Calculations on triclinic PtCu₄Ni₂ (space group P-1) with LDA (remark: doubtful: it includes the strain energy of another functional's geometry) yield a ΔH_mix relative to PtNi₆ (R-3) and PtCu₆ (R-3) of 4.332 meV per atom. With HSE06, we obtain for triclinic PtCu₅Ni (space group P1) (remark: doubtful: it includes the strain energy of another functional's geometry) a ΔH_mix relative to PtNi₆ (R-3) and PtCu₆ (R-3) of 62.38 meV per atom. With LDA, we obtain for triclinic PtCu₂Ni₄ (space group P-1) (remark: doubtful: it includes the strain energy of another functional's geometry) a ΔH_mix relative to PtNi₆ (R-3) and PtCu₆ (R-3) of 33.04 meV per atom.